Calculated properties

HSE run on diamond cubic Si (space group Fd-3m), Bi on Si's site next to S on Si's site, in its lowest form at each charge finished: formation energy relative to the unstrained crystal at -1.5% hydrostatic volume strain, defect charge 0 = 108 meV, formation energy relative to the unstrained crystal at +1.5% hydrostatic volume strain, defect charge 0 = -110 meV, strain-induced change in formation energy of the defect in charge state 0, most favourable orientation, (001) biaxial strain of -2% = 63 meV, strain-induced shift in formation energy for the lowest-energy defect orientation, uniaxial stress along [110], -1% strain, q = 0 = -9 meV, strain-induced shift in formation energy for the lowest-energy defect orientation, uniaxial stress along [110], +1% strain, q = 0 = -81 meV
HSE run on 4H-SiC, hydrogen–vacancy defect pair (H_i–V_Si), in its lowest form at each charge (remark: the spin is unsure; not checked against measurements) finished: change in defect formation energy at -1.5% volumetric strain under hydrostatic deformation, charge state -1, Fermi level at the VBM = 59 meV, change in defect formation energy at +1.5% volumetric strain under hydrostatic deformation, charge state -1, Fermi level at the VBM = -71 meV, formation enthalpy change of the defect in charge state -1 with -2% equibiaxial strain in the (001) plane, Fermi energy at the valence-band edge = -71 meV, formation enthalpy change of the defect in charge state -1 with +2% equibiaxial strain in the (001) plane, Fermi energy at the valence-band edge = -259 meV, E_form(ε = -1%) − E_form(ε = 0), uniaxial σ ∥ [100], q = -1, E_F = E_V, lowest-energy orientation = -59 meV, E_form(ε = +1%) − E_form(ε = 0), uniaxial σ ∥ [100], q = -1, E_F = E_V, lowest-energy orientation = -64 meV
HSE run on monoclinic ZrO2 (space group P21/c), Ge on Zr's site next to Sr on Zr's site, in its lowest form at each charge (remark: not checked against measurements) finished: change in defect formation energy at -1.5% volumetric strain under hydrostatic deformation, charge state -2, Fermi level at the VBM = 180 meV, change in defect formation energy at +1.5% volumetric strain under hydrostatic deformation, charge state -2, Fermi level at the VBM = -155 meV, formation enthalpy change of the defect in charge state -2 with -2% equibiaxial strain in the (001) plane, Fermi energy at the valence-band edge = 293 meV, formation enthalpy change of the defect in charge state -2 with +2% equibiaxial strain in the (001) plane, Fermi energy at the valence-band edge = -271 meV, strain-induced shift in formation energy for charge state q = -2 with E_F at the valence band maximum, uniaxial stress along [100], ε = -1% = 125 meV, strain-induced shift in formation energy for charge state q = -2 with E_F at the valence band maximum, uniaxial stress along [100], ε = +1% = -125 meV
HSE run on HfO2 (space group Pca21, #29), yttrium–fluorine defect pair (Y_Hf–F_O), in its lowest form at each charge (remark: the supercell may bias an open shell's anisotropy; not checked against measurements) finished: change in defect formation energy at -1.5% volumetric strain under hydrostatic deformation, charge state +1, Fermi level at the VBM = 152 meV, change in defect formation energy at +1.5% volumetric strain under hydrostatic deformation, charge state +1, Fermi level at the VBM = -153 meV, formation enthalpy change of the defect in charge state +1 with -2% equibiaxial strain in the (001) plane, Fermi energy at the valence-band edge = 247 meV, formation enthalpy change of the defect in charge state +1 with +2% equibiaxial strain in the (001) plane, Fermi energy at the valence-band edge = -229 meV, strain-induced shift in formation energy for charge state q = +1 with E_F at the valence band maximum, uniaxial stress along [100], ε = -1% = 18 meV, strain-induced shift in formation energy for charge state q = +1 with E_F at the valence band maximum, uniaxial stress along [100], ε = +1% = -25 meV